At the r2SCAN+rVV10 with HSE06 band edges level, interstitial Se in Y2MgSe4 in Fd-3m (in the growth that favours it most) shows an E_form (EF at midgap) of 1.31 eV.

At the r2SCAN with HSE06 band edges level, interstitial F in BaTiF6 in R-3m shows an E(0/+1) - E_VBM of 1.49 eV, an E_CBM - E(0/+1) of 5.22 eV, an E(−1/0) - E_VBM of 2.64 eV and an E_CBM - E(−1/0) of 4.07 eV.

According to DFT (r2SCAN), orthorhombic Pt₃Si (100) in Pnma (outermost layer 2 Pt, subsurface Si, 2 Pt and Si) has an E_vac − EF of 5.04 eV.

At the r2SCAN+rVV10 level, orthorhombic AgNbRb₂S₄ (010) in Fddd (outermost layer 2 S, subsurface Rb₂AgNb) shows a calculated surface bandgap Eg of 1.80 eV.

According to DFT (r2SCAN), Vac_C× in orthorhombic C₄GaTi₆ in Cmcm (site 8f at 0 0.36 0.04, C-rich) has an energy of formation of 1.96 eV.

At the DFT (r2SCAN) level, orthorhombic BCoFe (111) in Fmmm (outermost layer Fe, subsurface B) shows a tensile surface stress τ averaged over in-plane directions of 2.7 N/m.

At the DFT (r2SCAN) level, the (101) surface of Fe3O4 in Imma (ending in half a plane of Fe over Fe and 4 O) shows a tensile surface stress τ averaged over in-plane directions of -2.3 N/m.

At the hybrid DFT (HSE06) level, the (110) surface of Y3MoO7 in C2221 (ending in half a plane of O over 3 O, Y2Mo2, 3 O, 2 O and 2 O, from the bulk band edges) shows a valence band maximum below the vacuum level of 5.49 eV.

According to r2SCAN+rVV10, triclinic F₈InZn₂ in P1̄ has a Zn magnetic moment of 0.17 μB.

At the DFT (r2SCAN) level, C14 Be₂W (101̄1) (outermost layer half a plane of W, subsurface 2 Be and, on the other side, outermost layer half a plane of W, subsurface WBe) shows a mean surface excess energy per unit area of 3.64 J/m2 and a half the trace of the mean surface stress tensor (tensile positive) of 2.5 N/m.

At the r2SCAN with HSE06 band edges level, Wᵢ in triclinic silver ditungstate (Ag₂W₂O₇) in P1̄ (remark: further charges may be stable) shows an unpaired electron number in the q = +6 state of 0.00, an unpaired electron number in the q = +5 state of 1, an unpaired electron number in the q = +4 state of 2, an unpaired electron number in the q = +3 state of 1, an unpaired electron number in the q = +1 state of 1 and an unpaired electron number in the q = 0 state of 0.00.

At the r2SCAN with HSE06 band edges level, O vacancy in SmBO3 in P-1 (site 2i at 0.03 0.03 0.77, in the growth that favours it most) (remark: further charges may be stable) shows an E_form (EF at midgap) of 0.78 eV.